formula & space group & case & functional & relative change in the (0001) interplanar spacing [%] \\
\hline
Ge$_6$Si$_5$Sn & P3m1, trigonal & biaxially strained by +1.5% in the (0001) plane & PBEsol & -0.529 \\